Calculations on the reaction Si-O + CH3OH → Si-OCH3 + H-O of one molecule with one Si-O bond in P2O5-SiO2 glass with an atomic ratio Si:P of 8:1 (model composition Si32P4O74) (at one 1.61 Å bond picked as typical, with the attacked Si bonded to 4 O, and the leaving O to 2 Si at an angle of 132° to the bond) with r2SCAN+rVV10 (remark: not checked against measurements; the glass is a bond-switching model) yield an energy of the unreacted molecule adjacent to the bond vs. the isolated molecule and guest-free glass of -0.64 eV.
With rev-vdW-DF2 on r2SCAN+rVV10 geometries, we obtain for the reaction Se-Se + CH3OH → Se-OCH3 + H-Se of one molecule with one Se-Se bond in amorphous GeSe2 (at one 2.36 Å bond picked for a low transition state, with the attacked Se bonded to 1 Ge and 1 Se, and the leaving Se to 1 Se and 1 Ge at an angle of 101° to the bond) (remark: not checked against measurements; a learned potential made the glass) an energy of the unreacted molecule adjacent to the bond vs. the isolated molecule and guest-free glass of -0.33 eV.
Calculations on the reaction Si-H + H2 → Si-H + H2 of one molecule with one Si-H bond in Si52N56H16 model of Si-rich a-SiN:H with 13% hydrogen content (at one 1.49 Å bond picked as typical, with the attacked Si bonded to 1 H, 1 N and 2 Si, and the leaving H to 1 Si) with r2SCAN+rVV10 (remark: not checked against measurements; the glass is a bond-switching model) yield an energy of the unreacted molecule adjacent to the bond vs. the isolated molecule and guest-free glass of 0.42 eV.
With r2SCAN on r2SCAN+rVV10 geometries, we obtain for the reaction Si-C + CH3OH → Si-OCH3 + H-C of one molecule with one Si-C bond in amorphous SiBCN (hydrogen content 8 at.%, cell composition Si28B24N54C8H10) (at one 1.81 Å bond picked as typical, with the attacked Si bonded to 2 N and 2 C, and the leaving C to 2 B and 2 Si at angles of 81°, 104° and 132° to the bond) (remark: not checked against measurements; the glass is a bond-switching model; this glass's gap and easiest reactions may be those of defects) an energy of the unreacted molecule adjacent to the bond vs. the isolated molecule and guest-free glass of -0.43 eV.
With rev-vdW-DF2 on r2SCAN+rVV10 geometries, we obtain for the reaction As-Se + H2 → As-H + H-Se of one molecule with one As-Se bond in a-As2Se3 (at one 2.42 Å bond picked as typical, with the attacked As bonded to 3 Se, and the leaving Se to 2 As at an angle of 91° to the bond) (remark: not checked against measurements; a learned potential made the glass) an energy of the unreacted molecule adjacent to the bond vs. the isolated molecule and guest-free glass of 0.09 eV.
Calculations on the reaction Te-O + H2O → Te-OH + H-O of one molecule with one Te-O bond in a-TeO2 (at one 2.02 Å bond picked as typical, with the attacked Te bonded to 4 O, and the leaving O to 2 Te at an angle of 119° to the bond) with rev-vdW-DF2 on r2SCAN+rVV10 geometries (remark: not checked against measurements; a learned potential made the glass) yield an energy of the unreacted molecule adjacent to the bond vs. the isolated molecule and guest-free glass of 0.33 eV.
Calculations on the reaction Ga-O + HF → Ga-F + H-O of one molecule with one Ga-O bond in a-Ga2O3 (at one 1.84 Å bond picked for a low transition state, with the attacked Ga bonded to 4 O, and the leaving O to 3 Ga at angles of 94° and 118° to the bond) with PBE0-D3(BJ) on r2SCAN+rVV10 geometries (remark: not checked against measurements; a learned potential made the glass; the search is unsure in glasses with a metal) yield an energy of the unreacted molecule adjacent to the bond vs. the isolated molecule and guest-free glass of -0.34 eV.
With rev-vdW-DF2 on r2SCAN+rVV10 geometries, we obtain for the reaction Si-O + H2 → Si-H + H-O of one molecule with one Si-O bond in amorphous Hf2Si2O5N2 (at one 1.63 Å bond picked as typical, with the attacked Si bonded to 1 O and 3 N, and the leaving O to 2 Si at an angle of 132° to the bond) (remark: not checked against measurements; a learned potential made the glass; the search is unsure in glasses with a metal) an energy of the unreacted molecule adjacent to the bond vs. the isolated molecule and guest-free glass of -0.16 eV.
Calculations on the reaction Sn-O + HF → Sn-F + H-O of one molecule with one Sn-O bond in a-ZnSnO3 (at one 2.05 Å bond picked for a low transition state, with the attacked Sn bonded to 6 O, and the leaving O to 3 Sn at angles of 109° and 144° to the bond) with PBE0-D3(BJ) on r2SCAN+rVV10 geometries (remark: not checked against measurements; a learned potential made the glass; the search is unsure in glasses with a metal; the energy may include a settling of the glass) yield an energy of the unreacted molecule adjacent to the bond vs. the isolated molecule and guest-free glass of -0.13 eV.
With r2SCAN+rVV10, we obtain for the reaction Mg-O + NH3 → Mg-NH2 + H-O of one molecule with one Mg-O bond in a-MgSiO3 (at one 2.19 Å bond picked as typical, with the attacked Mg bonded to 6 O, and the leaving O to 1 Si and 3 Mg at angles of 90°, 90° and 99° to the bond) (remark: not checked against measurements; a learned potential made the glass; other bonds change too; the search is unsure in glasses with a metal) an energy of the unreacted molecule adjacent to the bond vs. the isolated molecule and guest-free glass of -0.98 eV.
With r2SCAN on r2SCAN+rVV10 geometries, we obtain for the reaction W-O + HCl → W-Cl + H-O of one molecule with one W-O bond in a-WO3 (at one 1.69 Å bond picked as typical, with the attacked W bonded to 5 O, and the leaving O to 1 W) (remark: not checked against measurements; a learned potential made the glass; its cells are open ones, with large voids; the search is unsure in glasses with a metal) an energy of the unreacted molecule adjacent to the bond vs. the isolated molecule and guest-free glass of 0.34 eV.
With rev-vdW-DF2 on r2SCAN+rVV10 geometries, we obtain for the reaction Si-H + CH3OH → Si-OCH3 + H2 of one molecule with one Si-H bond in amorphous SiC:H dielectric whose H atomic fraction is 42% (represented by Si40C44H60) (at one 1.48 Å bond picked as typical, with the attacked Si bonded to 1 H, 1 C and 2 Si, and the leaving H to 1 Si) (remark: not checked against measurements; the glass is a bond-switching model) an energy of the unreacted molecule adjacent to the bond vs. the isolated molecule and guest-free glass of 0.19 eV.
With rev-vdW-DF2 on r2SCAN+rVV10 geometries, we obtain for the reaction Si-O + H2 → Si-H + H-O of one molecule with one Si-O bond in amorphous SiOₓ with x = 1.75 (modelled as Si40O70) (at one 1.61 Å bond picked as typical, with the attacked Si bonded to 4 O, and the leaving O to 2 Si at an angle of 123° to the bond) (remark: not checked against measurements; the glass is a bond-switching model) an energy of the unreacted molecule adjacent to the bond vs. the isolated molecule and guest-free glass of -0.10 eV.
With rev-vdW-DF2 on r2SCAN+rVV10 geometries, we obtain for the reaction Zr-O + NH3 → Zr-NH2 + H-O of one molecule with one Zr-O bond in a-Zr2Al2O7 (at one 2.17 Å bond picked for a low transition state, with the attacked Zr bonded to 7 O, and the leaving O to 1 Al and 2 Zr at angles of 99° and 138° to the bond) (remark: not checked against measurements; a learned potential made the glass; the search is unsure in glasses with a metal) an energy of the unreacted molecule adjacent to the bond vs. the isolated molecule and guest-free glass of -0.01 eV.
With r2SCAN on r2SCAN+rVV10 geometries, we obtain for the reaction Si-O + HCl → Si-Cl + H-O of one molecule with one Si-O bond in Si28B6P4O75 model of BPSG with three B and two P for every 14 Si (at one 1.62 Å bond picked for a low transition state, with the attacked Si bonded to 4 O, and the leaving O to 2 Si at an angle of 137° to the bond) (remark: not checked against measurements; the glass is a bond-switching model) an energy of the unreacted molecule adjacent to the bond vs. the isolated molecule and guest-free glass of -0.33 eV.
Calculations on the reaction Si-CH3 + HBr → Si-Br + CH4 of one molecule with one Si-CH3 bond in amorphous organosilicate dielectric (SiCOH) averaging 0.33 methyl groups per silicon atom (simulated as Si30C10O55H30) (at one 1.83 Å bond picked as typical, with the attacked Si bonded to 3 O and 1 C, and the leaving C to 3 H and 1 Si at angles of 110°, 110° and 112° to the bond) with r2SCAN+rVV10 (remark: not checked against measurements; the glass is a bond-switching model) yield an energy of the unreacted molecule adjacent to the bond vs. the isolated molecule and guest-free glass of 0.06 eV.